Computed values

At the LDA level, W2S3Se (P3m1, trigonal) (remark: doubtful: it includes the strain energy of another functional's geometry) shows a formation energy of -0.67 eV per atom.